Calculated properties

* amorphous InGaZnO4 (cooled at 270 K/ps), Zn atom (bonded to 4 O; 1.61 Å from the defect) at an O vacancy (charge +2; the missing O was bonded to 1 In, 1 Ga and 2 Zn; nearest metals Zn at 1.6 Å, In at 2.3 Å, Zn at 2.3 Å, Ga at 2.7 Å and In at 3.4 Å): HSE06 on r2SCAN geometries (remark: such values missed their lab check; a learned potential made the glass) ⁶⁷Zn NMR quadrupolar coupling parameter C_Q 20.4 MHz